Calculated properties

compound  functional  remark  permeation TS energy (gas-phase reference) [eV]  permeation barrier height E(TS) − E(physisorbed) [eV]
one He atom on free-standing graphene with a divacancy whose 4 rim atoms each carry one H  HSE06-D3(BJ) on r2SCAN+rVV10 geometries  r2SCAN+rVV10 missed its lab check on the few such cases measured; partly strain, at r2SCAN+rVV10's lattice constant  1.98  2.01